r²SCAN ΔSCF on r²SCAN+rVV10 geometries predicts that an N atom (in a molecule with no bond to the surface; bonded to 2 H and N; accepting an H bond from O; one of 2 alike) of intact adsorbed N2H4 on Si(100)-(2×1) with every dimer capped by one OH and one H, the OH groups aligned on one side of the row (coverage 0.85 × 10¹⁴ cm⁻²) (remark: not checked against measurements; the surface is metastable, as it has a lower form) has a N 1s core-level shift with respect to N bound to 2 H and another N in gaseous N2H4 of -0.35 eV, an initial-state N 1s CLS vs. N with 2 H and one N as nearest neighbors in N2H4 vapor of 1.59 eV and a final-state contribution to the N 1s core-level shift relative to N bonded to 2 H and N in gas-phase N2H4 of -1.94 eV.
r²SCAN ΔSCF gives In incorporated on the Ga sublattice neighboring Zn incorporated on the Ga sublattice in gallium(III) nitride (charge -1, atom: N with 2 Ga at 1.89 Å, 1 Zn at 2.00 Å and 1 In at 2.08 Å, 2.0 Å from the defect) (remark: such values missed their lab check) an EB(N 1s) − EB(N 1s, perfect crystal) of -1.03 eV, an initial-state term of ΔEB(N 1s) (defective minus perfect crystal) of -0.97 eV and a final-state term of the N 1s CLS (referenced to the defect-free bulk) of -0.06 eV.
HSE06 ΔSCF predicts that an N atom (bonded to 4 Ga at 1.89 to 2.04 Å; 1.9 Å from the defect's centre; 1.5 Å into the GaN from the interface at the Ga face (0001) of GaN) at a Ga dangling bond (backed by three N) (charge +1; 1.2 Å into the GaN from the interface at the Ga face (0001) of GaN) in a stack of GaN(0001)–Al2SiO5 interface structure (remark: atoms' shifts narrowly missed their lab check; one small model of the interface) has a N 1s CLS vs. the same atom with the defect absent of 1.05 eV.
PBEsol ΔSCF on r²SCAN+rVV10 geometries gives an N atom (in C6H18N3Zr; bonded to 2 C and Zr; accepting an H bond from O; one of 3 alike) of the adsorbed product of the step O-H* + Zr(NMe2)4 → O-Zr(NMe2)3* + HNMe2 on (0001) face of hexagonal-phase La2O3 after hydroxylation, with OH at an areal density of 10.0 nm⁻² (coverage 0.83 × 10¹⁴ cm⁻²) (remark: not checked against measurements; one of several forms of this termination; the surface is metastable, as it has a lower form; the product may have lower forms; a little less sure, as it converged slowly) a core-level shift (CLS) of N 1s relative to N with 2 C and one Zr as bonded neighbours in the isolated Zr(NMe2)4 molecule of -1.93 eV.
PBEsol ΔSCF on r²SCAN+rVV10 geometries gives an N atom (bonded to 2 C and Hf, and to Hf of the surface; N-C 1.47 to 1.48 Å, N-Hf 2.52 Å, N-surface Hf 2.18 Å) of intact adsorbed HfCp(NMe2)3 on bare m-HfO2(001) surface (coverage 0.95 × 10¹⁴ cm⁻²) (remark: not checked against measurements; the surface is metastable, as it has a lower form; partly dissociated, with a bond stretched by over 18%; a bond of the surface opens) a N 1s CLS referenced to N bonded to 2 C and Hf in free CpHf(NMe2)3, average of 3 like atoms of 0.65 eV.
r²SCAN ΔSCF on r²SCAN+rVV10 geometries predicts that an N atom (bonded to 2 H and C, and to Cu of the surface) of intact adsorbed tBuNH2 on uncovered (111) face of copper (coverage 1.14 × 10¹⁴ cm⁻²) (remark: not checked against measurements) has a core-level N 1s binding-energy shift (relative to N bonded to 2 H and C in gaseous tBuNH2, after adding the adsorbate-free surface's work function) of -0.16 eV, an initial-state part of the N 1s shift (relative to N bonded to 2 H and C in gaseous tBuNH2, after adding the adsorbate-free surface's work function) of 2.72 eV and a final-state (screening) part of the N 1s shift (relative to N bonded to 2 H and C in gaseous tBuNH2, after adding the adsorbate-free surface's work function) of -2.88 eV.
r²SCAN ΔSCF on r²SCAN+rVV10 geometries gives an N atom (bonded to H, C and Si, and to Zr of the surface; donating an H bond to O) of intact adsorbed SiH2(NHtBu)2 on bare monoclinic ZrO2(-111) (coverage 0.75 per nm²) (remark: not checked against measurements) a core-level N 1s binding-energy shift (relative to N bonded to H, C and Si in gaseous SiH2(NHtBu)2) of -0.40 eV, an initial-state part of the N 1s shift (relative to N bonded to H, C and Si in gaseous SiH2(NHtBu)2) of 1.10 eV and a final-state (screening) part of the N 1s shift (relative to N bonded to H, C and Si in gaseous SiH2(NHtBu)2) of -1.50 eV.
PBEsol ΔSCF on r²SCAN+rVV10 geometries gives an N atom (in H3N2; bonded to 2 H and N, and to Ti of the surface) of the adsorbed product of the step N2H4 → NHNH2* + H* (N2H4 dissociates at a bond to H) on bare Ti(0001) (coverage 0.84 per nm²) (remark: not checked against measurements; the product may have lower forms) a vacuum-referenced N 1s binding-energy shift (work function of the adsorbate-free surface added) vs. gas-phase N2H4 (N bonded to 2 H and N) of -1.01 eV.
PBEsol ΔSCF on r²SCAN+rVV10 geometries predicts that an N atom (bonded to 2 C and Hf, and to W of the surface) of intact adsorbed HfCp(NMe2)3 on bare W(110) (coverage 0.88 per nm²) (remark: not checked against measurements; partly dissociated, with a bond stretched by over 18%) has a core-level N 1s binding-energy shift (relative to N bonded to 2 C and Hf in gaseous HfCp(NMe2)3, a mean over 3 such atoms, after adding the adsorbate-free surface's work function) of 0.50 eV.
PBEsol ΔSCF on r²SCAN+rVV10 geometries gives an N atom (in C6H14N; bonded to 2 C, and to 2 Co of the surface) of the adsorbed product of the step SiH3(NiPr2) → SiH3* + NiPr2* on uncovered (0001) face of cobalt (coverage 1.19 × 10¹⁴ cm⁻²) (remark: not checked against measurements; the product may have lower forms) a N 1s CLS (reference: N bonded to 2 C and Si in SiH3(NiPr2) gas, WF of the adsorbate-free surface added) of -0.85 eV.
RPBE ΔSCF on r²SCAN+rVV10 geometries predicts that an N atom (bonded to 2 C and Zr, and to Si of the surface; one of 2 alike) of intact adsorbed Zr(NMe2)4 on bare NiSi(010), in the setting Pnma, whose b is the shortest axis (coverage 0.44 per nm²) (remark: not checked against measurements; the thin slab distorts; the surface is metastable, as it has a lower form; partly dissociated, with a bond stretched by over 18%) has a N 1s binding energy plus the adsorbate-free surface's work function, minus the 1s binding energy of N bonded to 2 C and Zr in gas-phase Zr(NMe2)4 of 0.76 eV.
HSE06 ΔSCF gives an N atom (bonded to 3 Si at 1.66 to 1.85 Å; 1.7 Å from the defect's centre; 3.6 Å into the amorphous Si3N4 from the interface at the N face (000-1) of Al0.25Ga0.75N) at a Si dangling bond (backed by three N) (charge +1; 4.9 Å into the amorphous Si3N4 from the interface at the N face (000-1) of Al0.25Ga0.75N) in a stack of Si3N4 on the polar faces of Al0.25Ga0.75N (remark: atoms' shifts narrowly missed their lab check; one small model of the interface; includes this model's interface dipole) a shift in the nitrogen 1s core-electron binding energy from its mean inside the pristine Al0.25Ga0.75N of 1.27 eV.
r²SCAN ΔSCF on HSE06 geometries gives an N atom (bonded to 3 Si at 1.71 to 1.93 Å; 4.2 Å from the defect's centre; 4.1 Å into the amorphous Si4O5N2 from the other interface) at a Si dangling bond (backed by two N and one O) with added O (charge -1; 2.7 Å into the amorphous Si4O5N2 from the interface) in a stack of Si4O5N2/Si(001) stack (remark: atoms' shifts narrowly missed their lab check; one small model of the interface) a N 1s CLS vs. the same atom with the defect absent of -1.61 eV.
PBEsol ΔSCF on HSE06 geometries predicts that an N atom (bonded to 1 H at 1.01 Å and 2 Si at 1.70 Å; 3.1 Å from the defect's centre; 4.2 Å into the amorphous Si3N4 from the interface) at a Si dangling bond (backed by three N) with added Br (charge 0; 2.6 Å into the amorphous Si3N4 from the interface) in a stack of SiO2 on Si3N4 (remark: atoms' shifts narrowly missed their lab check; one small model of the interface) has a N 1s CLS vs. the same atom with the defect absent of -0.40 eV, an initial-state N 1s binding energy shift relative to the same atom in the defect-free structure of -0.31 eV and a N 1s ΔBE, final-state part (with defect minus without, same atom) of -0.09 eV.
HSE06 ΔSCF on r²SCAN+rVV10 geometries gives an N atom (in NH2; bonded to 2 H, and to Ti of the surface; accepting an H bond from O) of the adsorbed product of the step NH3 → NH2* + H* (NH3 dissociates at a bond to H) on bare rutile TiO2(110) (coverage 0.87 per nm²) (remark: not checked against measurements; the product may have lower forms) a ΔBE(N 1s) vs. gas-phase NH3 (reference N bonded to 3 H) of -1.92 eV.
r²SCAN ΔSCF on r²SCAN+rVV10 geometries gives an N atom (in a molecule with no bond to the surface; bonded to 2 C and Zr; one of 4 alike) of intact adsorbed Zr(NEtMe)4 on silylated SiO2 (α-cristobalite, (101) face) with 2.4 –OSi(CH₃)₃ and 2.4 residual OH per nm² (coverage 0.61 × 10¹⁴ cm⁻²) (remark: not checked against measurements; one of several forms of this termination) a N 1s binding energy shift relative to N bonded to 2 C and Zr in gas-phase TEMAZ of -0.79 eV, an initial-state part of the N 1s shift (relative to N bonded to 2 C and Zr in gaseous Zr(NEtMe)4) of -0.10 eV and a final-state (screening) part of the N 1s shift (relative to N bonded to 2 C and Zr in gaseous Zr(NEtMe)4) of -0.69 eV.
r²SCAN ΔSCF on r²SCAN+rVV10 geometries predicts that an N atom (bonded to 2 C and Hf) of intact adsorbed HfCp(NMe2)3 on adsorbate-free β-Si3N4(0001) (coverage 0.67 × 10¹⁴ cm⁻²) (remark: not checked against measurements; the surface is metastable, as it has a lower form; partly dissociated, with a bond stretched by over 18%; at best metastable, as a reacted form is lower) has a N 1s CLS referenced to N bonded to 2 C and Hf in free CpHf(NMe2)3, average of 3 like atoms of 0.35 eV, an initial-state component of the N 1s core-level shift (CLS) with respect to N bonded to 2 C and Hf in the free HfCp(NMe2)3 molecule, averaged over the 3 such atoms of 1.38 eV and a final-state component of the N 1s XPS shift relative to N with 2 C and Hf neighbors in gaseous cyclopentadienyltris(dimethylamido)hafnium, a mean over 3 such atoms of -1.03 eV.
HSE06 ΔSCF on r²SCAN+rVV10 geometries predicts that an N atom (in C2H7InNO; bonded to 2 C and In, and to Zn of the surface) of the adsorbed product of the step O-In(NMe2)2* + H2O → O-In(NMe2)(OH)* + HNMe2 (earlier: In(NMe2)3 monomer binds at O-H and loses NMe2 as HNMe2) on hydroxylated wurtzite ZnO(0001), with 5.6 bridging OH per nm² (coverage 0.92 per nm²) (remark: not checked against measurements; the slab has an unscreened polarization field; the product may have lower forms) has a core-level N 1s binding-energy shift (relative to N bonded to 2 C and In in gaseous In(NMe2)3) of -1.62 eV.
r²SCAN ΔSCF gives Ga on Al's site next to N on O's site in alpha-Al2O3 (R-3c) (charge +3, atom: N with 2 O at 1.49 to 1.51 Å and 3 Al at 2.09 to 2.28 Å, part of the defect) (remark: such values missed their lab check) a N 1s BE shift referenced to the nitrogen-on-oxygen defect with charge -1 of 8.86 eV, an initial-state contribution to the N 1s core-level shift relative to substitutional N on the O site in charge state -1 of 9.13 eV and a final-state contribution to the N 1s core-level shift relative to N on the O site in charge state -1 of -0.27 eV.
PBEsol ΔSCF on r²SCAN geometries predicts that an N atom (bonded to 1 Ta at 1.90 Å and 2 Hf at 2.19 Å; 0.1 Å from the defect's centre; 1.9 Å into the amorphous HfO2 from the electrode's outer plane) at an O vacancy (2.0 Å into the amorphous HfO2 from the electrode's outer plane) in a stack of amorphous HfO2 between TaN(001) electrodes with 4.8 more O per nm² (remark: atoms' shifts narrowly missed their lab check; one small model of the interface; the stack has a lower, rebuilt form; includes a wider rearrangement of the stack; atoms move off their sites) has a N 1s CLS vs. the same atom with the defect absent of -1.45 eV, an initial-state N 1s binding energy shift relative to the same atom in the defect-free structure of -1.45 eV and a N 1s ΔBE, final-state part (with defect minus without, same atom) of 0.00 eV.
r²SCAN ΔSCF predicts that Li incorporated on the Al sublattice neighboring Ti incorporated on the Al sublattice in aluminium nitride (charge -1, atom: N with 1 Ti at 1.83 Å, 2 Al at 1.86 Å and 1 Li at 2.12 Å, 1.8 Å from the defect) (remark: such values missed their lab check) has an EB(N 1s) − EB(N 1s, perfect crystal) of -0.90 eV, an initial-state term of ΔEB(N 1s) (defective minus perfect crystal) of -0.48 eV and a final-state term of the N 1s CLS (referenced to the defect-free bulk) of -0.42 eV.
RPBE ΔSCF on r²SCAN+rVV10 geometries predicts that an N atom (bonded to C and W, and to Ir of the surface) of intact adsorbed W(NtBu)2(NMe2)2 on uncovered (111) face of iridium (coverage 0.63 × 10¹⁴ cm⁻²) (remark: not checked against measurements) has a core-level N 1s binding-energy shift (relative to N bonded to C and W in gaseous W(NtBu)2(NMe2)2, after adding the adsorbate-free surface's work function) of 0.89 eV.
PBEsol ΔSCF on HSE06 geometries gives an N atom (bonded to 2 Al at 1.89 to 1.90 Å and 2 Ga at 1.96 to 1.97 Å; 3.2 Å from the defect's centre; 4.1 Å into the Al0.25Ga0.75N from the interface at the Ga face (0001) of Al0.25Ga0.75N) at an N vacancy (charge 0; spin moment 1 μB; 4.0 Å into the Al0.25Ga0.75N from the interface at the Ga face (0001) of Al0.25Ga0.75N) in a stack of Al0.25Ga0.75N(0001)–Al2O3 interface structure (remark: atoms' shifts narrowly missed their lab check; one small model of the interface; the glass has partly ordered; the mean of any spin-split line) a N 1s CLS vs. the same atom with the defect absent of -0.20 eV.
HSE06 ΔSCF predicts that an N atom (bonded to 4 Ga at 1.89 to 1.96 Å; 3.4 Å from the defect's centre; 1.6 Å into the GaN from the interface at the Ga face (0001) of GaN) at an N vacancy with added F (charge 0; 0.4 Å into the GaN from the interface at the Ga face (0001) of GaN) in a stack of GaN(0001)–Al2O3 interface structure (remark: atoms' shifts narrowly missed their lab check; one small model of the interface; the glass has partly ordered) has a N 1s CLS vs. the same atom with the defect absent of 0.28 eV.
r²SCAN ΔSCF on HSE06 geometries predicts that an N atom (bonded to 3 Si at 1.69 to 2.08 Å; 2.3 Å from the defect's centre; 3.1 Å into the amorphous Si3N4 from the interface at the N face (000-1) of GaN) at interstitial H (charge -1; 1.0 Å into the amorphous Si3N4 from the interface at the N face (000-1) of GaN) in a stack of GaN/Si3N4 heterostructure formed on the polar surfaces of GaN (remark: atoms' shifts narrowly missed their lab check; one small model of the interface; includes this model's interface dipole) has a shift in the nitrogen 1s core-electron binding energy from its mean inside the pristine GaN of -1.04 eV.
r²SCAN ΔSCF on r²SCAN+rVV10 geometries predicts that an N atom (bonded to 2 C and Zr) of intact adsorbed Zr(NMe2)4 on bare MgO(100) surface (coverage 0.71 × 10¹⁴ cm⁻²) (remark: not checked against measurements) has a core-level shift (CLS) of N 1s relative to N with 2 C and one Zr as bonded neighbours in the isolated Zr(NMe2)4 molecule of -0.94 eV, an initial-state N 1s binding-energy shift vs. N bound to 2 C and Zr in Zr(NMe2)4(g) of -0.18 eV and a ΔEFS(N 1s) relative to N bonded to 2 C and Zr in gaseous Zr(NMe2)4 of -0.76 eV.
HSE06 ΔSCF on r²SCAN geometries gives Ti incorporated on the Si sublattice neighboring an interstitial N atom in 4H-carborundum (4H polytype, charge -1, on the Si site with 4 C at 1.88 to 1.89 Å and the C site with 4 Si at 1.88 to 1.90 Å, atom: N with 1 C at 1.38 Å, 1 Si at 1.63 Å and 1 Ti at 1.83 Å, part of the defect) (remark: such values missed their lab check) a N 1s BE shift referenced to the nitrogen-on-carbon defect with charge +1 of -3.30 eV.
PBEsol ΔSCF on r²SCAN+rVV10 geometries predicts that an N atom (bonded to 2 C and Hf; one of 2 alike) of intact adsorbed HfCp(NMe2)3 on bare NiAl(110) surface (coverage 1.08 × 10¹⁴ cm⁻²) (remark: not checked against measurements; the hole is probably overscreened in this small cell; a charge-transfer final state, so the main line may lie higher) has a core-level N 1s binding-energy shift (relative to N bonded to 2 C and Hf in gaseous HfCp(NMe2)3, a mean over 3 such atoms, after adding the adsorbate-free surface's work function) of 0.91 eV.
all-electron r²SCAN ΔSCF on r²SCAN+rVV10 geometries predicts that an N atom (bonded to H, C and N) of gaseous 1,2,4-triazole (isolated, in vacuum) has a ΔBE(N 1s) vs. gas-phase NH3 (reference N bonded to 3 H) of 2.12 eV.
RPBE ΔSCF on r²SCAN+rVV10 geometries gives an N atom (in Cl3H2NTa; bonded to 2 H and Ta; accepting an H bond from N) of the adsorbed product of the step N-TaCl4* + NH2 → N-TaCl3(NH2)* + Cl (earlier: TaCl5 binds at N-H and loses Cl as HCl) on θ-TaN(0001), with a full layer of NH in the places of the next N (coverage 1.12 × 10¹⁴ cm⁻²) (remark: not checked against measurements; an idealized termination; the slab is probably too thin, so it may be 0.4 eV off; the product may have lower forms) a work-function-corrected N 1s binding energy shift vs. N with 3 bonded H neighbours in NH3 vapour (Φ of the adsorbate-free surface added) of -4.84 eV.
PBEsol ΔSCF on r²SCAN+rVV10 geometries gives an N atom (in H3N2; bonded to H and N, and to Ga of the surface; accepting an H bond from O) of the adsorbed product of the step OH* + N2H4 → NHNH2* + H2O on (010)-oriented β-Ga2O3 with a hydroxylated surface (terminal OH: 5.8 × 10¹⁴ cm⁻², bridging OH: 5.8 × 10¹⁴ cm⁻²) (coverage 0.73 × 10¹⁴ cm⁻²) (remark: not checked against measurements; the product may have lower forms) a N 1s core-level shift with respect to N bound to 2 H and another N in gaseous N2H4 of -2.24 eV.
r²SCAN ΔSCF predicts that F on O's site next to N on O's site in ZrSiO4 (I41/amd) (charge 0, atom: N with 1 Si at 1.62 Å and 2 Zr at 2.08 to 2.14 Å, part of the defect) (remark: such values missed their lab check) has a N 1s BE shift referenced to the nitrogen-on-oxygen defect with charge -1 of 0.67 eV, an initial-state contribution to the N 1s core-level shift relative to substitutional N on the O site in charge state -1 of 0.58 eV and a final-state contribution to the N 1s core-level shift relative to N on the O site in charge state -1 of 0.09 eV.